DFT results

monoclinic hafnium oxide, boron incorporated on the hafnium sublattice, charge 0, spin 1/2, about C1 symmetry, nucleus: Hf with 7 O at 2.03 to 2.20 Å, 2.18 Å from the atom with the most spin
functional: r²SCAN on HSE06 geometries
spin density integrated over the atom's Voronoi cell: -0.013 electrons

alpha-quartz SiO2 in P3221, B on Si's site next to interstitial H, charge +1, spin 1/2, about C1 symmetry, nucleus: O with 1 B at 1.41 Å and 1 Si at 1.65 Å, 2.24 Å from the atom with the most spin
functional: PBEsol on HSE06 geometries
remark: HSE06, which gave the structure, may spread the hole too far
¹⁷O isotropic hyperfine coupling constant: -10.7 MHz
b(¹⁷O) in A∥ = a + 2b: -42.6 MHz
¹⁷O NQCC: 6.25 MHz
spin density integrated over the atom's Voronoi cell: 0.266 electrons

amorphous phase of InGaZnO$_{4}$ (270 K/ps quench), O atom (neighbours Ga at 1.86 Å (which has 4 O), Zn at 2.06 Å (5 O), Zn at 2.13 Å (4 O), Zn at 2.15 Å (4 O); 2.4 Å from the defect) at interstitial H (charge 0; as H on metal; nearest metals Zn at 1.7 Å, Zn at 1.7 Å, Zn at 2.6 Å, Zn at 2.7 Å and Zn at 3.0 Å)
functional: LAK on r²SCAN geometries
remark: a learned potential made the glass; this form is never the stable one in HSE06
spin-up minus spin-down s-electron count in the atomic PAW sphere: 0.004 electrons
p component of the local spin magnetization in the PAW sphere: 0.079 electrons

silicon in Fd$\bar{3}$m, Si PKA, bonded to 4 Si, 144-atom cell at 0 K, kicked along [0.83 -0.98 -1], 5° from pointing at a bonded neighbour, on a line that passes 0.2 Å from the Si atom 2.4 Å ahead, one trajectory after a recoil of 14.3 eV
functional: r²SCAN molecular dynamics
t(E$_{pot}$,max): 113.1 fs
displacement of the primary knock-on atom from its lattice site at maximum potential energy: 0.28 Å
minimum Si–Si distance reached in the cell: 1.63 Å

gas-phase reaction CH3CH(CH3)CHC(CH3)CH3 → CH3C(CH3)CHC(CH3)CH3 + H
functional: r²SCAN-D4//PBE0-D3(BJ)
remark: not checked against measurements
ΔH$_{rxn}$ at 298 K: 322.8 kJ/mol

amorphous Si3N4 with 4.3 NH2 and 4.3 NH per nm², reaction Ru(tmm)(CO)3 → Ru(tmm)(CO)2* + CO (Ru(tmm)(CO)3 = tricarbonyl(trimethylenemethane)ruthenium) at a full inhibitor layer of hexafluoroacetylacetone (enol) (bound by Hhfac + NH2* → C5HO2F6* + NH3; 1.7 per nm²), 1.16 nm² cell, gas at 10 Pa
functional: transition-state theory on optB88-vdW//r²SCAN+rVV10
remark: not checked against measurements; an unconfirmed saddle; its edge-sharing tetrahedra may be unusually reactive; one patch of a glass that a learned potential made; the slab has a lower form; with estimated vibrations
log10 of the rate constant from the adsorbed state in s⁻¹ at 250 °C: -9.6

clean InP(110) surface after uptake of 4.1 F atoms/nm², 1.47 nm² cell
functional: r²SCAN+rVV10
remark: a rebuilt layer, which a real surface needn't reach; from a provisional projection
⟨ICOHP⟩ of F–P bonds, added F bound to 1 P: -9.28 eV
⟨ICOBI⟩(F–P), added F, CN_P = 1: 0.72

clean (0001) surface of ruthenium, reaction C5H9O2* → C4H9* + CO2 at a full inhibitor layer of pivalic acid (bound by tBuCOOH → C5H9O2* + ½ H2; 3.8 per nm²), 1.57 nm² cell
functional: r²SCAN+rVV10
remark: other bonds change too
C-C separation in the transition state, bond broken in the reaction: 1.99 Å
shorter of the two scissile oxygen–ruthenium bond distances at the transition state: 2.08 Å
oxygen–ruthenium distance in the transition state for the longer of the two such bonds broken in the reaction: 2.09 Å
lower bound on the imaginary frequency of the transition state: 222 cm-1

water-solvated [ZrBr(OH)$_{3}$(H$_{2}$O)$_{2}$] complex, octahedral, singlet
functional: ωB97M-V/SMD//B3LYP-D4 with 12 explicit outer waters
net IAO charge on the outer-sphere waters: 0.17 e

gaseous NbF4(NHtBu)
functional: PBE0-D3(BJ)
shortest Nb–F bond distance between the central atom and a ligand: 1.860 Å
r$_{max}$(Nb–F), central atom to ligand: 1.876 Å
Nb-N bond distance, center to ligand: 1.925 Å
q(Nb) of the central atom, IAO: 2.05 e
Bader partial charge on the Nb centre: 2.98 e

bare TiN(100), reaction [C4H9S]* + W(CO)6 → [C4H9S]W(CO)5* + CO at a full inhibitor layer of butanethiol (bound by BuSH → C4H9S* + ½ H2; 5.6 per nm²), less one molecule per cell,, 1.78 nm² cell, gas at 10 Pa
functional: transition-state theory on optB88-vdW//r²SCAN+rVV10
remark: not checked against measurements; a higher saddle may lie on the way; an unconfirmed saddle; the reference layer relaxed to a lower form; with estimated vibrations
log10 of the reactive sticking probability at 250 °C: -29.6

clean (0001) face of Al$_{2}$O$_{3}$ in the alpha phase, Ga atom (in CH3Ga; bonded to C, and to 3 O of the surface) of reacted GaMe3 (split into CH3Ga (on O) and 2 × CH3 (on Al)), coverage 0.73 per nm²
functional: r²SCAN ΔSCF on r²SCAN+rVV10 geometries
remark: its lab check passed, but had no case like this; its calibration, in a metal, may not carry over; other products may be lower
Ga 2p3/2 core ionization energy (relative to the vacuum level of the surface with no adsorbate, calibrated using one experimental peak): 1122.92 eV

pair of neutral B and Ne atoms in vacuum, lowest electronic state found, relative to the separate atoms
functional: scalar-relativistic Hartree-Fock
remark: not checked against measurements
potential energy of interaction with the atoms 0.05 Å apart: 10372.4 eV
potential energy of interaction with the atoms 0.07 Å apart: 6651.9 eV
potential energy of interaction with the atoms 0.1 Å apart: 3995.5 eV
potential energy of interaction with the atoms 0.125 Å apart: 2817.1 eV
potential energy of interaction with the atoms 0.15 Å apart: 2070.9 eV
potential energy of interaction with the atoms 0.2 Å apart: 1223.1 eV

pair of neutral Mn and Co atoms in vacuum, lowest electronic state found, spin-unrestricted
functional: scalar-relativistic Hartree-Fock
remark: unlike r2SCAN's
net number of unpaired electrons at 0.35 Å: 0.00
net number of unpaired electrons at 1.3 Å: 4
net number of unpaired electrons at 1.8 Å: 4
net number of unpaired electrons at 2 Å: 8

Al(CH$_{3}$CH(CH$_{2}$)CH$_{3}$)2I surface species on the (Al,Sc)-terminated Al$_{3}$Sc(111) facet
functional: r²SCAN+rVV10//rev-vdW-DF2
remark: the same calculation in rev-vdW-DF2 missed its lab check on binding energies; an adsorbate has partly split; some starts fell apart, so it may be short-lived
ΔG of adsorption at 200 °C and a pressure of 10 Pa, harmonic adsorbate model: -0.65 eV
ΔG of adsorption at 300 °C and a pressure of 10 Pa, harmonic adsorbate model: -0.35 eV
ΔG of adsorption at 400 °C and a pressure of 10 Pa, harmonic adsorbate model: -0.05 eV

gaseous Ir(acac)(cod), 10 Pa in 100 Pa of N2, acac: acetylacetonate, cod: 1,5-cyclooctadiene
functional: unimolecular rate theory on r²SCAN-D4//PBE0-D3(BJ)
remark: the same calculation in ωB97M-V missed its lab check on main-group rates; faster routes may be missing
decadic logarithm of the maximum total rate coefficient for single-step unimolecular decomposition in s⁻¹ at 100 °C: -22.3
decadic logarithm of the maximum total rate coefficient for single-step unimolecular decomposition in s⁻¹ at 200 °C: -13.0
decadic logarithm of the maximum total rate coefficient for single-step unimolecular decomposition in s⁻¹ at 300 °C: -6.9
decadic logarithm of the maximum total rate coefficient for single-step unimolecular decomposition in s⁻¹ at 400 °C: -2.6
temperature where the upper bound to the summed rate of one-step unimolecular decomposition pathways equals 0.01 s⁻¹: 415 °C

Cu(CF3C(O)CC(CF3)O)(hfac) adsorbed on Cu(111), hfac: hexafluoroacetylacetonate
functional: rev-vdW-DF2
shortest adsorbate-surface Cu-Cu bond length: 2.41 Å
minimum adsorbate–surface O–Cu distance: 1.98 Å
minimum adsorbate–surface C–Cu distance: 2.11 Å
maximum Cu-O bond length within the adsorbate: 2.06 Å
maximum O-C bond length within the adsorbate: 1.27 Å
maximum C-C bond length within the adsorbate: 1.55 Å

the aqueous cleavage of the Si-O bond of SiF3-OSi(OH)F2 (a cluster model of SiO2) by OH⁻, 3 further explicit waters, etchant at 1 mol/L, associative path
functional: r²SCAN-D4/SMD//B3LYP-D4
remark: this method missed its lab check
ΔG of the reactant complex vs. separated reactants (25 °C): -46.5 kJ/mol
G(first intermediate, adduct) − G(separated reactants) at 25 °C: -62.5 kJ/mol
relative Gibbs energy of TS2 (3 H transfers, 25 °C, separated reactants = 0): -64.8 kJ/mol
ΔG(separated reactants → adduct Int2) at 25 °C: -101.6 kJ/mol
ΔG(isolated reactants → TS3) at 25 °C with the Si-O bond forming in TS3: -68.9 kJ/mol
ΔG(INT3, adduct) vs. separated reactants at 25 °C: -75.0 kJ/mol

Mo(110), with half a layer of O in threefold hollows (2×1), surface O atom (bonded to 2 Mo, and to Hf of the adsorbate; 0.5 Å above the adsorbate-free surface's top heavy atom) beside the adsorbed product of the step HfCl4 → HfCl3* + Cl*, coverage 0.89 per nm²
functional: r²SCAN+rVV10
remark: the product may have lower forms
shortest O–Mo bond length: 2.08 Å
length of the longest oxygen–molybdenum bond: 2.16 Å
r(O_surf–Hf_ads): 1.96 Å

amorphous In-Ga-Zn oxide (In:Ga:Zn = 2:2:1), O atom (bonded to 2 In, 1 Ga and 1 Zn; 3.94 Å from the defect) at interstitial H (charge +1; as a hydroxyl; nearest metals Ga at 2.3 Å, Ga at 2.5 Å, Ga at 2.6 Å, In at 2.7 Å and In at 3.5 Å)
functional: LAK on r²SCAN geometries
remark: such values missed their lab check; a learned potential made the glass; includes a lasting rearrangement of the glass; the sign means little, as η is near 1
¹⁷O C_Q: 3.61 MHz

an isolated pair of neutral Mn atoms, lowest electronic state found, relative to the separate atoms
functional: scalar-relativistic ωB97M-V
remark: not checked against measurements
potential energy of interaction with the atoms 0.2 Å apart: 11457.3 eV
potential energy of interaction with the atoms 0.25 Å apart: 6954.1 eV
potential energy of interaction with the atoms 0.3 Å apart: 4450.0 eV
potential energy of interaction with the atoms 0.35 Å apart: 3003.2 eV
potential energy of interaction with the atoms 0.4 Å apart: 2123.4 eV
potential energy of interaction with the atoms 0.45 Å apart: 1538.5 eV

H-covered Si$_{0.5}$Ge$_{0.5}$(100) surface (2×1, 1 H on each dimer atom), etch step (*Ge)(*GeH)(*Si)Si(OH) + H2O(g) + H2O(g) → (*Ge)(*GeH)Si(OH)2 + *SiH + H2O(g) (H2O breaking the Si-Si back bond, with a second H2O as the proton's relay), at the Si that starts bonded to O at 1.66, Si at 2.36, Ge at 2.41 and Ge at 2.47 Å, whose 2.36 Å bond breaks, 1.22 nm² cell
functional: transition-state theory on rev-vdW-DF2//r²SCAN+rVV10
remark: r2SCAN+rVV10 missed its lab check on barriers; one random arrangement of the alloy
log₁₀[k(25 °C)/s⁻¹] for reaction from the adsorbed complex: -11.8
log₁₀[k(250 °C)/s⁻¹] for reaction from the adsorbed complex: -2.2
log₁₀[k(600 °C)/s⁻¹] for reaction from the adsorbed complex: 2.9

bare W(110), Mo(CO)6 adsorbed on a full inhibitor layer of iodoethane (bound by EtI → C2H4* + I* + ½ H2; 2.7 per nm²), 1.48 nm² cell
functional: r²SCAN+rVV10
remark: not checked against measurements
molecular adsorption energy, E(surface + molecule) − E(surface) − E(molecule): -0.46 eV

Sr,W-codoped polar orthorhombic ZrO$_{2}$ (Pca2₁) with 3.12% Sr and 3.12% W on the cation sites, stress-free, one quasi-random Zr30SrWO64 cell, single domain, axis 1 the long one and 3 along the polarization as counted from fluorite
functional: HSE06
remark: not checked against measurements
second-order elastic constant C11: 264 GPa
second-order elastic constant C22: 373 GPa
second-order elastic constant C33: 365 GPa
second-order elastic constant C23: 118 GPa
second-order elastic constant C13: 68 GPa
second-order elastic constant C12: 99 GPa

Mo native oxide, modeled as a-MoO$_{3}$ with 4.1 OH/nm², reaction O-H* + Hf(MeCp)2Me(OMe) → O-Hf(MeCp)2(OMe)* + CH4 (Hf(MeCp)2Me(OMe) = methoxo(methyl)bis(methylcyclopentadienyl)hafnium), 1.46 nm² cell
functional: rev-vdW-DF2//r²SCAN+rVV10
remark: not checked against measurements; one patch of a glass that a learned potential made
E(separated products) − E(separated reactants): -2.26 eV
annealed-surface reaction energy, separated reactants to separated products: -2.36 eV

4H-SiC in P63mc, O on C's site next to P on Si's site, in its lowest form at each charge
functional: r2SCAN
remark: not checked against measurements
minimum principal component of the elastic dipole tensor, charge state +2, Fermi level at the valence band maximum (positive for expansion): -12.1 eV
intermediate principal double-force moment of the defect (elastic dipole, positive = expansive), charge +2, Fermi level at the top of the valence band: -2.1 eV
largest principal value of the elastic dipole tensor in charge state +2 with the Fermi level at the VBM (positive for lattice expansion): 14.4 eV

Al in place of Hf paired with a vacancy of O at the head-to-tail 90° domain wall on (011) in polar orthorhombic (Pca21) Hf0.5Zr0.5O2, a twin that exchanges b and c, by the operation (a,c,b), cations ordered in planes that alternate along a, charge +1, defect at (0, 0, 0) and (0.25, -0.25, -0.25) of the non-polar parent's cell, 3-fold O site, one defect per 75 Å² of wall, wall moving with oxygen staying in its cation tetrahedron
functional: r²SCAN+rVV10
remark: not checked against measurements; the periodic cell distorts the wall's potential step; the wall slides freely from some places; only estimated from the clean wall's barrier; uncorrected for its images' field, which can attract the wall
overall energy barrier for the domain wall to pass the defect, easier direction: 0.844 eV
overall activation energy for the domain wall to cross the defect, harder direction: 0.844 eV

zinc-blende ZnSe in F-43m, Sb on Se's site
functional: DD-RSH-CAM
shortest Sb–Zn separation, defect charge -1: 2.51 Å
Sb displacement from the ideal lattice site, charge state -1: 0.02 Å

single Pt atom on freestanding graphene containing a C monovacancy at 6% biaxial tension, where it lands, in a periodic sheet of 71 atoms
functional: r²SCAN+rVV10
work function of the atom-bearing side: 4.51 eV

nickel monoaluminide in Pm$\bar{3}$m, free-standing (100) nanofilm (thickness 0.72 nm), 5 atomic layers, both faces Al-terminated, with 6.1 N atoms/nm² adsorbed in an ordered layer on the top face, 300 K, current along [011]
functional: r2SCAN
remark: not checked against measurements; for the clean film: a slightly lower magnetic state may exist
ballistic conductance normalised by that of the bare film for the same transport direction: 0.627

α-gallium oxide in R$\bar{3}$c, carbon incorporated on the oxygen sublattice, charge +4, C relaxed off the site, like an interstitial beside a vacancy, no free-carrier scattering, averaged over directions
functional: r²SCAN + T-matrix and Boltzmann transport
remark: this method missed its lab check on dopants that give free carriers; the defect's scattering is probably a little low
defect concentration for a 10% reduction in lattice thermal conductivity at 300 K: 1.2e+19 cm⁻³
defect concentration for a 50% reduction in lattice thermal conductivity at 300 K: 1.9e+20 cm⁻³

gas-phase dissociative electron attachment e⁻ + NiF(acac) → Ni(acac)⁻ + F, acac: acetylacetonato
functional: ωB97M-V//ωB97X-D3(BJ)
remark: not checked against measurements
0 K thermochemical threshold energy: 4.41 eV